When electron transport in BaCdS₂ (Pnma, No. 62) is calculated with r2SCAN+SOC, the Seebeck coefficient (1e+18 cm⁻³ doping, 600 K) is -451 μV/K, the Seebeck coefficient (1e+19 cm⁻³ doping, 600 K) is -258 μV/K and the Seebeck coefficient (1e+20 cm⁻³ doping, 600 K) is -104 μV/K.
We ran r2SCAN+SOC on electrons in SiTeS (P21/c) and found that its Seebeck coefficient (1e+18 cm⁻³ doping, 600 K) is -665 μV/K, its Seebeck coefficient (1e+19 cm⁻³ doping, 600 K) is -467 μV/K, its Seebeck coefficient (1e+20 cm⁻³ doping, 600 K) is -270 μV/K and its Seebeck coefficient (1e+21 cm⁻³ doping, 600 K) is -93 μV/K.
When electron transport in BiSSbTe₂ (R3m, No. 160) is calculated with HSE06+SOC, the Seebeck coefficient (1e+18 cm⁻³ doping, 600 K) is -93 μV/K, the Seebeck coefficient (1e+19 cm⁻³ doping, 600 K) is -145 μV/K and the Seebeck coefficient (1e+20 cm⁻³ doping, 600 K) is -77 μV/K.
We ran r2SCAN+SOC on holes in SrAgScSe3 (P21/m) (remark: The undoped crystal's own electrons and holes change the coefficient by 10 μV/K or more up to 10¹⁸ per cm³ at 900 K, and the second set's often at heavier doping and lower temperature too. Those values hang on the gap, and on giving electrons and holes the same relaxation time. r2SCAN usually makes a gap too narrow. HSE06 gives these bands a gap of 1.40 eV) and found that its Seebeck coefficient (1e+18 cm⁻³ doping, 600 K) is 574 μV/K, its Seebeck coefficient (1e+19 cm⁻³ doping, 600 K) is 377 μV/K, its Seebeck coefficient (1e+20 cm⁻³ doping, 600 K) is 192 μV/K and its Seebeck coefficient (1e+21 cm⁻³ doping, 600 K) is 49 μV/K.